DFT results

With r²SCAN, we obtain for Co2PdNi4 [C2/m] a net magnetic moment of 1.0 μB/atom. Calculations on Co3FeNi2P4 [Pm] with r²SCAN yield a net magnetic moment of 0.1 μB/atom.